Computed values

Task: estimate the G0W0@r2SCAN result for Sc3ZrN4 (Pm-3m) (remark: a lower bound).
Answer: lifetime of holes at 2 eV by G0W0 32.9 fs and inelastic mean free path of holes at 2 eV by G0W0 14.5 nm